[transition-state theory on r²SCAN+rVV10 (no better than guessing on published processes)] Mo(110) (bare) against a-Si3N4 terminated by NH2 at 4.3 per nm² and NH at 4.3 per nm², initial uptake of Mo(CO)6 after the inhibitor C6H6 (100 Pa; a full layer wherever it stays), at 10 Pa precursor (remark: this method missed its lab check on sticking probabilities; first steps on ideal surfaces, not a film's selectivity; one patch of a glass that a learned potential made; the slab has a lower form; this approach missed its lab check on selectivity; uptake on Mo(110) is rough): log10 of the uptake rate on Mo(110) over that on Si3N4 (150 °C) = 2.7, log10 of the uptake rate on Mo(110) over that on Si3N4 (250 °C) = 1.9, log10 of the uptake rate on Mo(110) over that on Si3N4 (350 °C) = 1.4